Computed values

HSE06 gives a neutral Ir vacancy in NaIrS2 (P-3m1) (36-atom cell, from the pure elements) (remark: doubtful: it includes the strain energy of another functional's geometry) a ΔE_f of 4.15 eV.

PBEsol predicts that Ti₄Zr₂C₅ (R3̄m, No. 166) has an electronic density of states near the Fermi level (within about 0.4 eV) of 0.468 states/eV per atom.

rVV10 predicts that a 2D form of MnSnS₄ (P2/m, No. 10) (1-layer-thick film) has an ionization energy of 6.42 eV.

HSEsol gives a (010)-oriented surface of NiV₂O₆ (Amm2, No. 38) (10.7 Å thick layer) an ionization energy of 8.66 eV.

MS0 gives a neutral Se vacancy in As3Se2 (R-3m) (35-atom cell, As-rich) (remark: doubtful: it includes the strain energy of another functional's geometry) a ΔE_f of -0.35 eV.

PBEsol gives a (001)-oriented surface of Fe₂PdNi₆ (C2/m, No. 12) (7.1 Å thick layer) a work function Φ of 4.57 eV.

r2SCAN gives a (112̄0)-oriented surface of Ga₃BN₃P (P3m1, No. 156) (4.8 Å thick layer) an EA of 4.17 eV.

PET-OMAD-S (machine-learned potential) predicts that a gallium dopant on a germanium site (GaGe) (next to 2 Ni and 1 Pt) in Zr₂PtNiGe₄ (Pm, No. 6) (1-in-16 replacement) has an energy of substitution of 0.00 eV.